Computed values

bixbyite In$_{2}$O$_{3}$, carbon–tungsten complex (CO–WIn), C1 geometry, q = +1 by r2SCAN => bond length r(C–W) in the defect centre 1.826 Å, net μ$_{spin}$ 0 μB